Calculated properties

We ran HSE06-D3(BJ)//r2SCAN+rVV10 on tetrakis(dimethylamido)hafnium adsorbed on a full inhibitor layer of pivalic acid (bound by tBuCOOH + NH2* → C5H9O2* + NH3; 3.4 per nm²), less one molecule per cell, on a-Si3N4 surface bearing 4.3 NH2 groups and 4.3 NH groups per nm² (1.16 nm² periodic slab model) (remark: not checked against measurements; one patch of a glass that a learned potential made; the slab has a lower form) and found that its adsorption energy for molecular (undissociated) adsorption, negative if favorable is -0.83 eV.
We ran r2SCAN-D4//PBE0-D3(BJ) on the gas-phase reaction Bi(vinyl)3 → Bi(vinyl)2 + vinyl (remark: not checked against measurements) and found that its bond dissociation energy at 298 K (as an enthalpy) is 208.3 kJ/mol.
When a substitutional Cu impurity at the Ga site (CuGa) in CuAu-I ordered In0.5Ga0.5As (chemically ordered alloy, most stable configuration at every charge state) is calculated with DFT-HSE06 (remark: not checked against measurements), the relaxation volume at charge -1, Fermi level at the top of the valence band is -5.3 Å3, the relaxation volume at charge -1, Fermi level at the bottom of the conduction band is -22.0 Å3, the change in formation energy per unit tensile biaxial strain in the (001) plane for charge state -1 with the Fermi level at the valence band maximum is -4 meV/% and the dE_f/dε under uniaxial stress ∥ [100] (tetragonal setting, tensile ε > 0, charge state -1, EF = E_VBM) is -2 meV/%.
We ran rev-vdW-DF2//r2SCAN+rVV10 on the reaction Ru(tmm)(CO)3 → Ru(tmm)(CO)2* + CO (Ru(tmm)(CO)3 = tricarbonyl(trimethylenemethane)ruthenium) at a full inhibitor layer of trimethoxy(propyl)silane (bound by Si(nPr)(OMe)3 + H* → SiC5H13O2* + CH4O; 1.8 per nm²) on TiN(111) capped by 1 ML O in the next-layer N positions, with one in three O bearing H (1.62 nm² periodic slab model) (remark: not checked against measurements; the separated products may be too high) and found that its ΔE_rxn (separated reactants → separated products) is 1.75 eV.
When an isolated pair of neutral Ga and Ta atoms (lowest electronic state found, head-on collision, by centre-of-mass energy) is calculated with scalar-relativistic MP2 (remark: not checked against measurements; lacks spin-orbit coupling, which matters here), the minimum internuclear distance at a collision energy of 30 eV is 1.381 Å and the minimum internuclear distance at a collision energy of 100 eV is 1.110 Å.
When vacancy-compensated La-doped Pca2₁ Hf0.75Zr0.25O2, La on 12.5% of cation sites and vacancies on 3.12% of O sites (at zero stress, single quasirandom Hf21Zr7La4O62 supercell without domain walls, tensor axes: 1 long axis, 3 along P (P = 0 in fluorite)) is calculated with DFT (LDA) (remark: not checked against measurements), the elastic stiffness coefficient c44 (Voigt notation) is 75 GPa, the elastic stiffness coefficient c55 (Voigt notation) is 66 GPa and the elastic stiffness coefficient c66 (Voigt notation) is 84 GPa.
We ran PBEsol on rescaled r2SCAN geometries on a free-standing 3.11 nm thick (111) film of Ir (Fm-3m) (14 atomic layers) and found that its N(EF) is 0.985 states/(eV atom).
We ran r2SCAN+rVV10 on a single H2S molecule on suspended graphene with a one-ring hexavacancy whose 6 edge carbons are substituted by nitrogen (activated complex for permeation) (remark: the molecule can also react with the sheet) and found that its center-of-mass height h_COM measured from the sheet midplane is 0.28 Å, its lateral COM distance from the defect centre is 0.12 Å, its acute angle between the line from the molecule's S to the mean of its H and the sheet's normal is 21 degrees, its net charge of the molecule from Bader analysis is 0.52 e, its distance between the closest pair of molecule H and sheet N atoms is 1.88 Å and its distance between the closest pair of molecule S and sheet N atoms is 2.73 Å.
We ran DFT-HSE06 on the Sn–vacancy complex (SnGa–VZn) in indium gallium zinc oxide (P2/m, monoclinic) (Ga and Zn ordered in rows, charge 0, spin 1/2, about C1 symmetry, nucleus: O with 1 Zn at 2.01 Å and 3 In at 2.14 to 2.18 Å, 2.72 Å from the atom with the most spin) (remark: this charge is never the stable one) and found that its principal component of A(¹⁷O) with the smallest absolute value is 6.89 MHz, its principal component of A(¹⁷O) with the second-largest magnitude is 7.07 MHz, its ¹⁷O principal hyperfine coupling constant (largest in magnitude) is -26.8 MHz and its core-polarization contribution to the ¹⁷O isotropic hyperfine coupling constant is 9.47 MHz.
We ran r2SCAN on HSE06 geometries on a vacancy of C next to a vacancy of C in 4H-SiC (P63mc) (4H polytype, charge +1, spin 1/2, on the hexagonal site of C and the quasi-cubic site of C, about Cs symmetry, nucleus: C with 4 Si at 1.86 to 1.90 Å, 1.86 Å from the atom with the most spin, mean of 2 alike) and found that its Voronoi spin population of the atom is 0.056 electrons.
We ran HSE06-D3(BJ)//r2SCAN+rVV10 with a ωB97M-V cluster correction on the reaction NH2* + aniline → NHPh* + NH3 (surface group's replacement) on α-cristobalite SiO2(101) with a surface NH2 density of 4.9 nm⁻² (computational cell spanning 1.63 nm^2) (remark: not checked against measurements; the surface is metastable, as it has a lower form) and found that its transition-state energy above the adsorbed reactants is 1.69 eV, its ETS relative to the separated reactants is 0.92 eV, its transition-state energy relative to the adsorbed products is 1.66 eV and its overall energy barrier including desorption (largest rise from any state to a subsequent one) is 1.69 eV.
When a surface Al atom (bonded to 6 Ru and 4 Al, and to C of the adsorbate; level with the adsorbate-free surface's top heavy atom) beside reacted ZnMe2 (split into CH3Zn (on Ru) and CH3 (on Al and Ru)) on bare RuAl(110) (coverage 1.00 per nm²) is calculated with r2SCAN ΔSCF on r2SCAN+rVV10 geometries (remark: its lab check passed, but had no case like this; its calibration, in a metal, may not carry over; other products may be lower), the BE(Al 2p3/2) relative to the Fermi edge with single-line experimental calibration is 72.31 eV.
We ran DFT-PBEsol on randomly located hydrogen interstitial defects (H_i) in titanium disilicide (Fddd, orthorhombic) (11.9 defects per 100 lattice sites) and found that its typical nearest-neighbour H–H separation is 3.03 Å, its typical distance d(H–Ti) to the closest Ti atom is 1.83 Å, its typical distance d(H–Si) to the closest Si atom is 1.79 Å, its typical nearest-neighbour Ti–Ti separation is 3.18 Å, its typical distance d(Ti–Si) to the closest Si atom is 2.54 Å and its typical nearest-neighbour Si–Si separation is 2.50 Å.
When a substrate-free layer, 1.29 nm thick, parallel to the (100) plane of nickel monoaluminide (Pm-3m, cubic) (9 atomic planes, Al termination on each side, ordered H adsorption on the top surface at 6.1 atoms nm⁻²) is calculated with PBEsol on rescaled r2SCAN geometries (remark: this method missed its lab check on elements' work functions), the average work function of the top and bottom surfaces is 4.43 eV.
We ran DFT-r2SCAN on an O atom (bonded to 3 In and 1 Zn; 3.69 Å from the defect) at an O vacancy holding one H (charge -1; as H on metal; the missing O was bonded to 3 In and 1 Zn; nearest metals In at 1.7 Å, In at 2.0 Å, In at 2.3 Å, In at 3.5 Å and In at 3.9 Å) in non-crystalline In–Ga–Zn oxide with [In]:[Ga]:[Zn] = 10:1:1 (remark: not checked against measurements; a learned potential made the glass; it may ionize in a larger cell; metals trap two of the electrons, and in HSE06 such forms are almost never as stable as charge +1; without the cell's charged background, about 0.2 eV higher per unit of positive charge; with the core hole its sign may differ) and found that its initial-state chemical shift of the O 1s binding energy from its mean in the defect-free film is 0.28 eV and its change in the atom's initial-state O 1s binding energy on introducing the defect is 0.10 eV.
We ran one-shot HSE06 on r2SCAN+rVV10 orbitals and geometries on a free-standing ZrO2 slab (parent phase: tetragonal P42/nmc, orientation: (110), cation layers: 8) (planes indexed using lattice constants 3.6, 3.6, 5.2 Å, after adsorption of 2 H2O on each face of the 26 Å² cell) (remark: the same calculation in r2SCAN+rVV10 missed its lab check) and found that its surface energy σ (mean of both faces, relative to the crystal and free H2O at 0 K) is -0.11 J/m2 and its adsorption energy per H2O relative to the bare film (negative if favorable) is -1.490 eV.
When CHF3 on the fully Si–H terminated Si(110) surface (associative (non-dissociative) adsorption at 0.80 nm⁻²) is calculated with r2SCAN+rVV10, the total Bader charge summed over the adsorbate atoms, net of nuclear charge is -0.02 e and the vacuum level shift upon adsorption is 0.30 eV.
When interstitial Al (Al_i) in AlPt (P2_13, cubic) is calculated with RPBE + dilute-defect thermodynamics (remark: not checked against measurements; a host atom left its site as it relaxed; may not be converged with the cell's size), the effective defect formation energy in the stoichiometric compound at low temperature is 4.31 eV.
We ran transition-state theory on rev-vdW-DF2//r2SCAN+rVV10 on the reaction [C4H9S]* + HfCp2Me2 → Me* + [C4H9S]Hf(C5H5)2Me (HfCp2Me2 = bis(cyclopentadienyl)dimethylhafnium) at a full inhibitor layer of butanethiol (bound by BuSH + OH* → C4H9S* + H2O; 3.3 per nm²) on a-HfO2 slab with 6.7 surface OH per nm² (1.19 nm² supercell, gas pressure 10 Pa) (remark: not checked against measurements; an unconfirmed saddle; one patch of a glass that a learned potential made; with estimated vibrations) and found that its Arrhenius parameter Ea for the rate constant from the adsorbed state at 250 °C is 1.27 eV, its log10 of the surface reaction rate constant relative to the adsorbed state, k in s⁻¹, T = 250 °C is -1.1, its log10 of the backward rate constant (s⁻¹) at 250 °C is 10.9 and its log10 of the reaction probability per surface collision at 250 °C is -14.1.
When the reaction Sc(C2H5)Br2* + H* → ScBr2* + C2H6* on Al/Sc-terminated Al3Sc(111) is calculated with rev-vdW-DF2 (remark: the saddle is only one stage's, and another may be higher; DFT didn't follow the whole path), the Sc–C distance in the transition state, breaking bond is 2.32 Å, the forming C-H bond distance at the TS is 1.64 Å, the modulus of the imaginary harmonic frequency of the transition structure on a rigid slab is 835 cm^-1, the net atomic Bader charges summed over the adsorbate in the transition state is -0.70 e and the ZPVE correction to the forward barrier height is -0.02 eV.
We ran r2SCAN+rVV10 on a substrate-free (-201) film of beta-Ga2O3 (C2/m) made up of 6 cationic layers (hkl for a 12.2 × 3.0 × 5.8 Å cell, ε_biax = +2%, bare) (remark: not checked against measurements) and found that its bulk stress σxx at the same strain (x along the 3.10 Å in-plane cell edge, tension positive) is 7.45 GPa, its transverse in-plane stress in an equally strained bulk crystal (⊥ to the cell's 3.10 Å side, tension taken as positive) is 5.71 GPa, its magnitude of σxy in the identically strained bulk (x along the 3.10 Å cell edge, y in-plane) is 0.01 GPa, its surface stress σs parallel to the 3.10 Å side of the cell (+ tensile, − compressive) is -2.34 N/m, its surface stress ⊥ 3.10 Å cell edge (+ tensile, − compressive) is -1.17 N/m and its absolute in-plane shear surface stress parallel to the 3.10 Å cell edge is 0.01 N/m.
When gaseous InMe3(C2H4) (name: (ethylene)trimethylindium) is calculated with binary-encounter-Bethe (BEB) theory on Hartree-Fock orbitals with an ωB97M-V threshold (remark: not checked against measurements), the electron-impact total ionization cross section (TICS) at 70 eV is 18.8 Å², the electron-impact total ionization cross section (TICS) at 100 eV is 18.2 Å², the electron-impact total ionization cross section (TICS) at 200 eV is 14.5 Å², the electron-impact total ionization cross section (TICS) at 500 eV is 8.58 Å² and the electron-impact total ionization cross section (TICS) at 1000 eV is 5.24 Å².
When a surface Mo atom (bonded to O and 10 Mo, and to O and C of the adsorbate; 1.1 Å below the adsorbate-free surface's top heavy atom) beside intact adsorbed W(CO)6 on Mo(110), with half a layer of O in threefold hollows (2×1) (coverage 0.89 per nm²) is calculated with RPBE ΔSCF on r2SCAN+rVV10 geometries (remark: its lab check passed, but had no case like this; at best metastable, as a reacted form is lower), the BE(Mo 3d5/2) relative to the Fermi edge with single-line experimental calibration is 228.24 eV and the XPS chemical shift of Mo 3d5/2 from the substrate component is 0.34 eV.
We ran rev-vdW-DF2 on BBB* ⟶ B2* + B* at the Ni-terminated (100) facet of δ-phase Ni2Si (lattice constants b < a < c) (remark: the saddle has no imaginary mode on a rigid slab; the surface itself rearranges) and found that its length of the breaking B-B bond at the TS is 2.55 Å, its net atomic Bader charges summed over the adsorbate in the transition state is -1.06 e and its ZPVE correction to the forward barrier height is -0.04 eV.
We ran HSE06 ΔSCF on r2SCAN+rVV10 geometries on a Cl atom (bonded to Al; accepting an H bond from O; one of 2 alike) of intact adsorbed AlMeCl2 on amorphous Al2O3 surface with OH at an areal density of 7.2 nm⁻² (at a coverage of 0.90/nm²) (remark: not checked against measurements; one small patch, and a learned potential made the glass; the surface is metastable, as it has a lower form) and found that its core-level Cl 2p3/2 binding-energy shift (relative to Cl bonded to Al in gaseous AlMeCl2) is -1.54 eV.
When a Zn atom (bonded to 4 O; 3.37 Å from the defect) at an O vacancy (charge +2; the missing O was bonded to 1 Ga and 3 Zn; nearest metals Zn at 2.2 Å, Zn at 2.4 Å, Ga at 2.4 Å, Zn at 2.6 Å and Ga at 3.1 Å) in non-crystalline In–Ga–Zn oxide with [In]:[Ga]:[Zn] = 1:1:4 is calculated with DFT-r2SCAN (remark: such values missed their lab check; a learned potential made the glass), the ⁶⁷Zn quadrupolar coupling constant C_Q is 31.0 MHz and the EFG asymmetry parameter η is 0.37.
We ran r2SCAN+rVV10 on one Cu atom on a freestanding ML h-BN membrane with a tetra-vacancy (B site and its three nearest-neighbour sites empty) (adsorption site, 68-atom periodic sheet) and found that its top filled electronic level, measured from the vacuum level on the side where the atom sits is -2.84 eV and its E_LUMO vs. vacuum level on the side with the atom is -2.30 eV.
When the reaction C (second layer) + Ge (top layer) → C (top layer) + Ge (second layer) (direct exchange between the top two layers; the two bonded atoms swap places directly, with no adatom or vacancy to help) on clean Ge(001)-2×1 (2.56 nm² cell) is calculated with rev-vdW-DF2//r2SCAN+rVV10 (remark: not checked against measurements), the energy of reaction is 0.03 eV.
When the gas-phase dissociative ionization e⁻ + YOBr → YBr⁺ + O + 2 e⁻ is calculated with PBE0-D3(BJ)//ωB97X-D3(BJ) (remark: not checked against measurements), the thermochemical threshold at 0 K is 13.07 eV.
When the gas-phase reaction ZnCl(NHMe) → ZnCl + NHMe is calculated with r2SCAN-D4//PBE0-D3(BJ) (remark: not checked against measurements), the bond dissociation energy at 298 K (as an enthalpy) is 283.8 kJ/mol.
When the reaction Si-O + H2O → Si-OH + H-O of one molecule with one Si-O bond in MgSiO3 (amorphous) (one site selected for a low-lying product, d(Si–O) = 1.71 Å, attacked Si with 4 O neighbors, leaving O with 2 Si and 1 Mg, ∠ at O = 112° and 112° from this bond) is calculated with r2SCAN+rVV10 (remark: a learned potential made the glass; other bonds change too; counted from a lower form of the glass), the change in zero-point energy on forming the prereaction complex from the gas-phase molecule and the empty glass is 0.15 eV, the ZPE(TS) − ZPE(free gas) − ZPE(empty glass) is 0.05 eV and the reaction-energy zero-point correction ΔZPE (free gas and pristine glass as reference) is 0.11 eV.
When AgBi6S9 (C2/m) (r2SCAN structure, axes b < a < c) is calculated with DFT-HSE06 (remark: without dispersion, so weakly bound layers or chains may lie too far apart), the average carrier speed at the Fermi level is 7.80 ×10⁵ m/s.